First-principles data

Compound & Space group & Theory & Result \\
\hline
Sr3ZnNiO6 & R-3c & r²SCAN+U & m$_e$* 8.90 m₀ \\
EuMg3SiN4 & I41/a & r²SCAN & europium site moment 6.77 μ_B \\
tetragonal Ag$_3$Pd$_{12}$V & P4/mmm & r²SCAN & mean Bader atomic volume of vanadium 9.9 Å³; mean Bader atomic volume of palladium 15.7 Å³; mean Bader atomic volume of silver 14.9 Å³ \\
monoclinic La$_4$NSe$_2$S & P2/m & r²SCAN+rVV10 & unsigned quadrupole coupling constant (QCC) of S 0.651 MHz; highest-frequency S NQR line 0.327 MHz \\
ScRh3Ga2 & Cmmm & r²SCAN & C11 268 GPa; C12 131 GPa; C13 161 GPa; C22 289 GPa; C23 158 GPa; C33 238 GPa \\
orthorhombic MnBiAg$_2$S$_4$ & Pmn2$_1$ & r²SCAN & saturation magnetisation μ_0M_s 0.24 T; degree of spin polarisation at the Fermi energy 100 % \\
tetragonal Zr$_5$BN$_4$ & I4/m & r²SCAN & plasma frequency ω$_p$ 5.61 eV; RMS Fermi velocity 7.76 ×10⁵ m/s; ρλ 12.7 ×10⁻¹⁶ Ω m²; ω$_p$,min 5.16 eV; highest plasma frequency ω$_p$ in any direction 6.42 eV; ρ$_{0λ}$ along the best axis 9.83 ×10⁻¹⁶ Ω m² \\
NaCu3F7 & C2/c & r²SCAN shifted to the HSE06 gap & zero-frequency electronic refractive index 1.54; high-frequency relative permittivity 2.37; 589 nm refractive index 1.56; long-wavelength refractive-index anisotropy 0.082; birefringence at 589 nm 0.090; Abbe coefficient 40 \\
AuSn2Sb2 & Pbam & r²SCAN+rVV10 & resistivity × MFP, worst axis 18.5 ×10⁻¹⁶ Ω m² \\
monoclinic NpScCa$_2$N$_4$ & P2/m & r²SCAN & mean Bader charge on calcium atoms 1.45 e; mean Bader charge on scandium atoms 1.91 e; mean Bader charge on neptunium atoms 2.16 e; mean Bader charge on nitrogen atoms -1.74 e \\
orthorhombic C$_3$H$_5$N$_3$O$_2$ & Pna2$_1$ & r²SCAN+rVV10 & mean Bader charge on carbon atoms 1.44 e; mean Bader charge on hydrogen atoms 0.28 e; mean Bader charge on oxygen atoms -1.27 e; mean Bader charge on nitrogen atoms -1.05 e \\
triclinic Mn$_3$CrSn$_2$P$_6$O$_{24}$ & P1 & r²SCAN+U & C24 -13.9 GPa; C25 -6.2 GPa; C26 -15.6 GPa; C34 -5.9 GPa; C35 -2.2 GPa; C36 -15.7 GPa \\
BaSrNp2O6 & Cmmm & r²SCAN+U & unsigned quadrupole coupling constant (QCC) of Sr 67.5 MHz; highest-frequency Sr NQR line 10.6 MHz \\
monoclinic AlFr$_3$Ge$_2$O$_7$ & C2/c & r²SCAN & Al-site V$_{zz}$ 0.23 ×10²¹ V/m²; Al-site field-gradient asymmetry parameter 0.03; unsigned quadrupole coupling constant (QCC) of Al 0.824 MHz; highest-frequency Al NQR line 0.247 MHz; Ge-site V$_{zz}$ -8.89 ×10²¹ V/m²; Ge-site field-gradient asymmetry parameter 0.56 \\
orthorhombic Fe$_{10}$HfLa & Pmmm & r²SCAN+SOC & magnetocrystalline anisotropy coefficient 1.41 MJ/m³; magnetic anisotropy energy (MAE) 0.15 meV per magnetic atom; magnetic anisotropy field H$_K$ 2.3 T; magnetic hardness parameter κ 0.85; upper bound on (BH)_max 488 kJ/m³; spin magnetisation 1.57 T \\
orthorhombic ZnPd$_5$Fe$_2$ & Pbam & r²SCAN & mean Bader atomic volume of iron 10.8 Å³; mean Bader atomic volume of palladium 16.1 Å³; mean Bader atomic volume of zinc 10.9 Å³ \\
tetragonal Al$_4$GaIr & I4$_1$/amd & r²SCAN & mean Bader charge on iridium atoms -4.69 e; mean Bader charge on gallium atoms -2.42 e; mean Bader charge on aluminum atoms 1.78 e \\
ω-Al$_7$Cu$_2$Fe & - & r²SCAN & reflectance at 450 nm 64 %; reflectance at 550 nm 61 %; reflectance at 633 nm 60 %; reflectance at 650 nm 59 % \\
monoclinic CaH$_2$Cl$_6$ & C2/c & r²SCAN+rVV10 & energy above the ground-state hull 54 meV/atom; cohesive energy E$_c$ 2.85 eV atom⁻¹; volumetric mass density 1.88 g/cm^3 \\
triclinic C$_{19}$H$_{14}$FNO$_2$ & P$\bar{1}$ & r²SCAN+SOC & spin-orbit-induced spin splitting in the valence band 0.00 meV; valence-band spin-splitting strength α$_v$ 0.00 eV Å; SOC-induced conduction-band spin splitting 0.00 meV; linear spin-splitting coefficient of the conduction band 0.00 eV Å \\
Ba2Ga3Si & P-6m2 & r²SCAN & Im ε$_{inter}$ at ħω = 0.5 eV 21; Im ε$_{inter}$ at ħω = 0.75 eV 16; Im ε$_{inter}$ at ħω = 1 eV 14; Im ε$_{inter}$ at ħω = 1.25 eV 14; Im ε$_{inter}$ at ħω = 1.5 eV 11; Im ε$_{inter}$ at ħω = 2 eV 8.1 \\
monoclinic BiSr$_2$K$_3$O$_6$ & C2/m & r²SCAN & mean Bader atomic volume of potassium 19.6 Å³; mean Bader atomic volume of strontium 17.1 Å³; mean Bader atomic volume of bismuth 13.5 Å³; mean Bader atomic volume of oxygen 16.8 Å³ \\
monoclinic PuSr$_2$Br$_6$ & C2/m & r²SCAN+rVV10 & saturation magnetisation μ_0M_s 0.22 T \\
CrRhO4 & I41md & r²SCAN+U & mean Bader atomic volume of chromium 7.0 Å³; mean Bader atomic volume of rhodium 10.5 Å³; mean Bader atomic volume of oxygen 10.6 Å³ \\